DFT results

We ran PBEsol+DMFT on the (100) surface plane of tetragonal AgAu<sub>2</sub>Mn [I-4m2, No. 119] (4.0-Å-thick slab) and found that its largest lasting moment of a d shell in the paramagnet is 4.041 μB and its largest instantaneous moment of a d shell is 4.093 μB.

When a Mn-on-Cu substitution (MnCu) in cubic Al<sub>6</sub>CuAg [Fm-3m, No. 225] (1 out of 4) is calculated with HSE12, the density of states within about 0.4 eV of the Fermi level is 0.326 states/eV per atom, the net spin moment of the cell is 3.947 μB and the largest spin moment on one atom is 4.246 μB.